Calculated properties

Ag2SrSnCl6 in #146 was studied in r2SCAN (remark: without LO-TO splitting), where its top zone-centre optical mode equals 219 cm-1. Within HSE06, Ba3Sr4O7 in #71 is found to have a calculated energy gap of 3.85 eV. Within PBEsol, NaSc2BiO6 in R3 (remark: doubtful) is found to have a hole effective mass (harmonic mean over directions) of 4.604 m_0. Within r2SCAN, BaLaZn2Ga2 in P-3m1 is found to have a volume per atom of 25.7 Å3/atom. BaMgAg2In2 in #164 was studied in PET-MAD-S 1.6 (machine-learned potential), where its K0 equals 46 GPa. Within PBEsol, CdTlSbTe in #160 is found to have a calculated energy gap of 0.00 eV. Within HSE06, CaIn3 in #221 (remark: doubtful) is found to have a mean Fermi velocity ⟨vF⟩ of 9.293 10⁵ m/s. Within LAK, Nb2MoRu in P4/mmm (remark: doubtful: it includes the strain energy of another functional's geometry) is found to have a ΔEf of -0.30 eV atom⁻¹. CsNa2Bi in Pmmn (-0.5% uniaxial strain along [010]) was studied in PBEsol, where its electronic density of states near the Fermi level (within about 0.2 eV) equals 0.143 states/eV per atom, its strain energy per atom equals 0.025 meV/atom and its axial stress under uniaxial loading (tensile positive) equals -0.039 GPa. Within PBEsol, LuAuOSe in Cmme is found to have a Hill shear modulus of 40.13 GPa, a VRH-averaged elastic modulus E of 105.7 GPa, a VRH Poisson's ratio of 0.318, a longitudinal sound velocity vl (polycrystalline) of 3.700 km s⁻¹ and an aggregate shear-wave velocity VS of 1.913 km s⁻¹. Within r2SCAN+SOC, Au2Ag2SnSb in #160 is found to have an electronic density of states near the Fermi level (within about 0.2 eV) of 0.312 states/eV per atom. Within r2SCAN, Cu3SbTe2S2 in Cmm2 is found to have an average distance between Te and its 4 nearest neighbours of 2.628 angstrom. RbKMg2Sb2 in #99 was studied in vdW-DF-cx, where its volume per atom equals 33.0 Å3/atom. Within r2SCAN, geversite (PtSb2) (biaxial ε∥ = -1.5%, (001) plane) is found to have an electronic density of states near the Fermi level (within about 0.4 eV) of 0.128 states/eV per atom, a strain energy per atom of 9.102 meV/atom and a ⟨σ∥⟩ (tension positive) of -4.392 GPa. Within PET-MAD-S 1.6 (machine-learned potential), NbTiC in #129 is found to have a ΔEf of -0.56 eV atom⁻¹. Within optB86b-vdW, LuAl in #221 (-1.6% axial strain in the [001] direction) (remark: without LO-TO splitting) is found to have a top zone-centre optical mode of 235 cm-1.